Calculated properties

Task: estimate the PET-MAD-S 1.6 (machine-learned potential) result for GeSi<sub>3</sub>C<sub>3</sub>Sn (Cm, #8).
Answer: Debye temperature from elastic constants 665.0 K

Task: estimate the r2SCAN meta-GGA result for In substituting for Sn in Ca2SnGe (Amm2) (25% In).
Answer: unit cell dimension a 4.217 angstrom, b-axis length 4.700 angstrom, cell parameter along the c axis 11.18 angstrom, average distance from the dopant site to its 2 nearest neighbors 2.759 angstrom and lattice volume change on a per-atom basis 0.356 %

Task: estimate the GGA-PBEsol result for Si substituting for Al in GaAl<sub>2</sub>As<sub>3</sub> (Immm, #71) (Si doping level: 10%).
Answer: unit cell dimension a 3.705 angstrom, b-axis length 5.274 angstrom, cell parameter along the c axis 11.28 angstrom, average distance from the dopant site to its 6 nearest neighbors 2.575 angstrom and lattice volume change on a per-atom basis -0.346 %

Q: What does revPBE give for Fe<sub>2</sub>PtPdNi<sub>8</sub> (Pm, #6)?
A: The net spin moment is 0.97 Bohr magnetons per atom.